Computed values

Crystal; Space group; Theory; Heat of formation [eV/atom]
Sr₂GaMoO₅N; Cc; r²SCAN; -2.25
Ni₁₂GaTe₂₀Cl₃; C2/m; r2SCAN+rVV10; -0.33
Bi₁₆HgZr₁₅O₅₆; P1; r²SCAN; -2.46
PdBi₂; Pnnm; r²SCAN; -0.20
HfTi₂; P6/mmm; r²SCAN; -0.02
CdIn₃₂Sn₈S₃₁; P1; HSEsol; -0.56
BaGeN₂; Cmce; r2SCAN+rVV10; -0.76
Mg2SiSe4; I-4; r2SCAN+rVV10; -1.01